Simulation summary

K₃Cu₂Cl₆ (space group Immm) by r²SCAN+U+rVV10 => ΔEf -1.56 eV atom⁻¹
La₂ZnMoO₆ (space group P1̄) by r²SCAN+U => ΔEf -2.88 eV atom⁻¹
RbMnF₄ (space group P2₁/c) by r²SCAN+U => ΔEf -2.97 eV atom⁻¹
TiNiPtZn (space group I4̄m2) by r2SCAN meta-GGA => ΔEf -0.67 eV atom⁻¹
Mg2Au2In (space group P4/mbm) by r2SCAN meta-GGA => ΔEf -0.49 eV atom⁻¹
Co₅NiIr₆ (space group Immm) by r2SCAN meta-GGA => ΔEf 0.06 eV atom⁻¹
Ra₆Se₅S (space group C2/m) by r²SCAN+rVV10 => ΔEf -2.25 eV atom⁻¹
CsLiLaCl5 (space group C2/c) by r²SCAN+rVV10 => ΔEf -2.48 eV atom⁻¹